First-principles data

1. MnCoNi6 (P4/mmm), -1.5% uniaxial strain along [001]: MEAM (force field) energy relative to the unstrained cell 1.111 meV/atom, uniaxial stress, positive in tension -2.104 GPa
2. SnGe3Te4 (No. 166), +0.8% biaxial strain parallel to (10-10): PBE energy relative to the unstrained cell 1.080 meV/atom, mean in-plane stress, positive in tension 0.737 GPa
3. TiZr2Pb3O9 (No. 38), -0.5% biaxial strain parallel to (001): SevenNet-l3i5+D3(BJ) (machine-learned potential) energy relative to the unstrained cell 0.554 meV/atom, mean in-plane stress, positive in tension -1.262 GPa
4. Al5InP2As4 (No. 25), +2.4% biaxial strain parallel to (010): GFN1-xTB (tight binding) energy relative to the unstrained cell 8.906 meV/atom, mean in-plane stress, positive in tension 2.632 GPa
5. Ga2NiLa (No. 65), under uniaxial strain of +1.2% in the [010] direction: PET-OMat-S (machine-learned potential) energy relative to the unstrained cell 0.983 meV/atom, uniaxial stress, positive in tension 1.300 GPa
6. SiSn (No. 166), +2% biaxial strain parallel to (11-20): LDA energy relative to the unstrained cell 8.831 meV/atom, mean in-plane stress, positive in tension 2.609 GPa
7. Pt6Mo2W (No. 12), uniaxial [001] strain of -2.4%, laterally clamped: EAM (force field) energy relative to the unstrained cell 8.517 meV/atom, uniaxial stress, positive in tension -7.767 GPa
8. ScGa2InN4 (No. 156), under uniaxial strain of +0.5% in the [0001] direction: CHGNet 0.3.0 (machine-learned potential) energy relative to the unstrained cell 0.154 meV/atom, uniaxial stress, positive in tension 0.677 GPa